DFT results

A surface Hf atom (bonded to 6 O, and to O of the adsorbate; 1.6 Å below the adsorbate-free surface's top heavy atom) beside the adsorbed product of the step O-H* + O-Zr(OH)3* → (O)2Zr(OH)2* + H2O (earlier: ZrCl4 binds at O-H and loses Cl as HCl, then H2O replaces the grafted group's Cl with OH, releasing HCl (three times)) on hydroxylated m-HfO2(-111) slab with 2.3 singly coordinated and 2.3 bridge-bonded OH groups per nm² of surface (0.76 nm⁻² coverage) was studied in PBEsol ΔSCF on r²SCAN+rVV10 geometries (remark: its lab check passed, but had no case like this; the product may have lower forms; less sure for a transition metal in a compound), where its Hf 4f7/2 relative binding energy (substrate line set to zero) equals 0.25 eV. Within PBEsol ΔSCF on r²SCAN+rVV10 geometries, a Hf atom (bonded to 4 O, and to 3 N of the surface) of intact adsorbed Hf(OMe)4 on TiN(111) with a complete NH monolayer at the would-be N positions (1.08 nm⁻² coverage) (remark: not checked against measurements; an idealized termination; less sure for a transition metal in a compound) is found to have a core-level Hf 4f7/2 binding-energy shift (relative to Hf bonded to 4 O in gaseous Hf(OMe)4, after adding the adsorbate-free surface's work function) of -3.12 eV. Within PBEsol ΔSCF on r²SCAN+rVV10 geometries, a Hf atom (bonded to 4 N, and to Cu of the surface) of intact adsorbed Hf(NEtMe)4 on bare Cu(111) surface (0.67 nm⁻² coverage) (remark: not checked against measurements; less sure for a transition metal in a compound) is found to have a core-level Hf 4f7/2 binding-energy shift (relative to Hf bonded to 4 N in gaseous Hf(NEtMe)4, after adding the adsorbate-free surface's work function) of 0.35 eV. Within HSE06 ΔSCF on r²SCAN+rVV10 geometries, a Hf atom (in Cl5H5HfN3Si2; bonded to 3 N, and to 4 N of the surface) of the adsorbed product of the step Hf-N-H* + Si2Cl6 → Hf-N-Si(SiCl3)Cl2* + HCl (earlier: HfCl4 binds at N-H and loses Cl as HCl, then NH3 replaces the grafted group's Cl with NH2, releasing HCl (three times); SiCl3 = trichlorosilyl) on β-Si3N4(0001) with 6.0 NH2 and 6.0 NH per nm² (coverage 0.67 per nm²) (remark: not checked against measurements; the product may have lower forms; less sure for a transition metal in a compound) is found to have a hafnium 4f7/2 core-electron binding energy shift (ΔCEBE) from Hf bonded to 4 Cl in gaseous HfCl4 of -4.88 eV.